DFT results

Crystal  Case  Method  Remark  Result
hydrogen-terminated germanium (111) with one Ge-H bond per top-layer atom  etch step (*Ge)3GeH + F(g) → (*Ge)3Ge• + HF(g) (F• taking H), supercell cross-section 1.25 nm²  HSE06-D3(BJ)//r2SCAN+rVV10  not checked against measurements  relative energy of the separated products (separated reactants = 0) -2.78 eV
(100) surface of LiF  ligand transfer F* + GaCl3 → Cl* + GaFCl2, which hands Cl to a top Li atom (originally bonded to 5 F), 1.18 nm^2 surface supercell  ωB97M-V//r2SCAN+rVV10  not checked against measurements; the product has a lower form  ΔEr from isolated reactants to desorbed products 2.29 eV
reaction ScCp2* → Sc(cyclo[CCHCHCHCH])(Cp)* + H* on Sc/Si-terminated ScSi(010) (axes c < a < b)  -  r2SCAN+rVV10//rev-vdW-DF2  this method puts whole depositions too far uphill  surface reaction energy ΔE, each adsorbate in its own cell -0.34 eV
dimerized Si(100)-(2×1) with one terminal Si-Cl bond per dimer atom  etch step ClF3(g) → ClF (near the surface, with no covalent bond to it) + F (held as an anion, near the surface but with no covalent bond to it) + F (on the site's own Si), with the surface's Si-Si parted (the first reaction of ClF3 near the Si-Si dimer bond of (*Si)2(*SiCl)SiCl), supercell cross-section 1.18 nm²  HSE06-D3(BJ)//r2SCAN+rVV10  not checked against measurements; the path was followed in a higher electronic state  reaction energy from separated reactants to product -0.72 eV
α-AlF3(01-12) at its sixfold site  ligand transfer F* + Sn(acac)2 → acac* + SnF(acac), which hands acac to a top Al atom (originally bonded to 6 F), 1.92 nm² cell  rev-vdW-DF2//r2SCAN+rVV10  not checked against measurements; the product has a lower form  ΔEr from isolated reactants to desorbed products -0.87 eV; E_des of the gaseous product 2.42 eV
the reaction SiH3Cl* → SiH3* + Cl* on Si-terminated Mo3Si(110) precovered with 3.7 PF3 per nm²  1.35 nm² cell  RPBE//rev-vdW-DF2  not checked against measurements; the layer rearranges into a higher form than its reference, and a lower one may exist  surface reaction energy ΔE, each adsorbate in its own cell 0.05 eV
the reaction AlH2(CH3)* → AlH2* + CH3* on Al/Cu-terminated θ-CuAl2(101)  -  r2SCAN+rVV10//rev-vdW-DF2  this method puts whole depositions too far uphill  surface reaction energy ΔE, each adsorbate in its own cell 0.16 eV
dissociation of adsorbed Al(N(CH3)2)Cl2 into adsorbed AlCl2 and adsorbed N(CH3)2 on Al/Ru-terminated RuAl(110)  -  r2SCAN+rVV10//rev-vdW-DF2  this method puts whole depositions too far uphill; the slab's lower magnetic state isn't used  surface reaction energy ΔE, each adsorbate in its own cell 0.65 eV
the reaction NiCp2* + O* → Ni(Cp)* + cyclo[CH(O)CHCHCHCH]* on Ni(111)  -  optB88-vdW//rev-vdW-DF2  this method puts whole depositions too far uphill  surface reaction energy ΔE, each adsorbate in its own cell -0.79 eV
SiH3Cl* → SiH3* + Cl* step on Si-terminated t-WSi2(112) at a CH3 precoverage of 4.8 nm⁻²  cell cross-section 1.24 nm^2  optB88-vdW//rev-vdW-DF2  not checked against measurements  surface reaction energy ΔE, each adsorbate in its own cell 0.35 eV
Nb2O5 in non-crystalline form  reaction Nb-O + HCl → Nb-Cl + H-O of one molecule with one Nb-O bond, lowest located in a site search for this bond type  rev-vdW-DF2 on r2SCAN+rVV10 geometries  the same calculation in r2SCAN+rVV10 missed its lab check on reaction energies; a learned potential made the glass; the search is unsure in glasses with a metal; the attacked bond doesn't fully break  product-state energy with the free molecule plus empty glass as the zero of energy (negative = more stable) -1.06 eV
elementary step SiH2I2* → SiHI2* + H* on the Si termination of TaSi2(10-12) at 7.9 nm⁻² Br precoverage  cell cross-section 1.53 nm^2  optB88-vdW//rev-vdW-DF2  not checked against measurements; the surface itself rearranges; an adsorbed state may be short-lived; it may split as it lands; the layer has a lower arrangement that the search missed; may include a further rebuilding of the surface  surface reaction energy ΔE, each adsorbate in its own cell 0.65 eV
fluorinated bixbyite In2O3(111) with 3.4 F/nm²  ligand transfer F* + Al(CH3)3 → CH3* + AlF(CH3)2, which hands CH3 to a top In atom (originally bonded to 3 O and 3 F; already with 1 CH3 in place of as many F), 1.78 nm^2 surface supercell  HSE06-D3(BJ)//r2SCAN+rVV10  not checked against measurements; other bonds change too  ΔEr from isolated reactants to desorbed products -0.30 eV; energy of reaction from the isolated reactants to the adsorbed products, without desorption -2.89 eV; E_des of the gaseous product 2.59 eV
PtF3* → PtF2* + F* on Pt(111)  -  r2SCAN+rVV10//rev-vdW-DF2  this method puts whole depositions too far uphill  surface reaction energy ΔE, each adsorbate in its own cell 0.26 eV
amorphous InGaZnO4  reaction Ga-O + NH3 → Ga-NH2 + H-O of one molecule with one Ga-O bond, lowest found in a search over such bonds  r2SCAN+rVV10  this method missed its lab check on reaction energies; a learned potential made the glass; the search is unsure in glasses with a metal; the attacked bond doesn't fully break; includes a lasting rearrangement of the glass  product-state energy with the free molecule plus empty glass as the zero of energy (negative = more stable) -0.22 eV
the reaction H2* + F* → HF* + H* on Ru/Si-terminated CsCl-type RuSi(110) precovered with 15.4 F per nm²  0.97 nm² cell  optB88-vdW//rev-vdW-DF2  not checked against measurements; the surface itself rearranges; the layer rearranges into a lower form than its reference; an adsorbed state may be short-lived; the layer has a lower arrangement that the search missed; the search may have missed a lower arrangement of the layer; may include a further rebuilding of the surface; the layer is metastable  surface reaction energy ΔE, each adsorbate in its own cell -0.68 eV
amorphous GeSe  reaction Ge-Se + H2O → Ge-OH + H-Se of one molecule with one Ge-Se bond, at one 2.4 Å bond picked for a low product, with the attacked Ge bonded to 4 Se, and the leaving Se to 2 Ge at an angle of 94° to the bond  r2SCAN+rVV10  this method missed its lab check on reaction energies; a learned potential made the glass  product-state energy with the free molecule plus empty glass as the zero of energy (negative = more stable) -0.11 eV
reaction Si3H8* → SiH3SiH2* + SiH3* on Co/Si-terminated CoSi(100) precovered with 1.9 (EtCp) per nm²  cell cross-section 1.56 nm^2  optB88-vdW//rev-vdW-DF2  not checked against measurements; it may split as it lands  surface reaction energy ΔE, each adsorbate in its own cell -0.90 eV
Ta(110) with 3.3 F/nm² on the terrace  etch step *TaF + *F → TaF2(g) (the Ta is an adatom, and takes F from the terrace), 1.23 nm^2 surface supercell  rev-vdW-DF2//r2SCAN+rVV10  not checked against measurements; its electronic state is in doubt; the open-shell product is less sure  ΔEr for forming the separated products 4.62 eV
fragmentation of adsorbed CH2CH(CH2)NC(CH3)NC(CH2)CH2 into CH3CNCH(CH2)CH2 and CH2C(CH2)N adspecies on Al-terminated NiAl(100)  -  r2SCAN+rVV10//rev-vdW-DF2  not checked against measurements  surface reaction energy ΔE, each adsorbate in its own cell -0.77 eV
the reaction Hf(CH3)Cp2* → Hf(CH3)(Cp)* + (Cp)* on Hf/N-terminated HfN(100)  -  r2SCAN+rVV10//rev-vdW-DF2  this method puts whole depositions too far uphill  surface reaction energy ΔE, each adsorbate in its own cell -0.85 eV
the reaction NH3* + F* → NH2* + HF* on Ni/Si-terminated NiSi(010) (axes b < a < c)  -  optB88-vdW//rev-vdW-DF2  not checked against measurements  surface reaction energy ΔE, each adsorbate in its own cell 1.51 eV
Ta(CH3O)5(NH2)*-to-Ta(CH3OH)(CH3O)4(NH)* step on an ε-TaN(10-11) slab terminated by N atoms  -  rev-vdW-DF2  this method puts whole depositions too far uphill  surface reaction energy ΔE, each adsorbate in its own cell 0.07 eV
splitting of adsorbed SiFI2 into adsorbed SiI2 and one fluorine adatom on the silicon-terminated (210) face of HfSi (axis lengths b < c < a)  -  rev-vdW-DF2  not checked against measurements  surface reaction energy ΔE, each adsorbate in its own cell -0.16 eV